1. GaAs [#216], Ga-site Si at the 90° As-core Shockley partial, Burgers vector 1/6⟨112⟩, line along ⟨110⟩, glide plane (111), core structure: glide set, with the double-period reconstruction, one defect per 16.0 Å of line: r2SCAN meta-GGA nearest-neighbor distance of Si at the dislocation core, charge state +1 2.35 Å, Löwdin charge on Si at the dislocation core in charge state +1 0.39 e, lowest-energy site to core center distance (q = +1) 6.6 Å, percentage excess in Voronoi volume, in the pristine core, at its preferred site in charge state +1 -3.8 %